Simulation summary

1. Ta3Nb8Pt2 (space group P-1): r2SCAN meta-GGA ωp 3.20 eV, root-mean-square Fermi velocity 2.96 ×10⁵ m/s, bulk resistivity × electron mean free path 15.6 ×10⁻¹⁶ Ω m², ωp,min 3.00 eV, maximum Drude plasma frequency 3.42 eV, ρλ product along the best axis 14.3 ×10⁻¹⁶ Ω m²
2. Rb3Np2ZrSe6 (space group C2/m): r2SCAN+rVV10 Vzz at the Zr nucleus 3.97 ×10²¹ V/m², Zr-site field-gradient asymmetry parameter 0.36, Zr quadrupolar coupling constant CQ (absolute value) 16.9 MHz, highest nuclear quadrupole resonance frequency of zirconium 4.94 MHz